Computed values

Stillinger-Weber (force field) predicts that Cd$_3$Zn$_3$TeS$_3$Se$_2$ (space group Cm) has an atomic volume of 24.7 Å³/atom.
rSCAN gives the (010) surface of Si$_2$GeN$_4$ (space group P2$_1$/m) (slab thickness = 5.9 Å) a conduction band minimum below the vacuum level of 4.48 eV.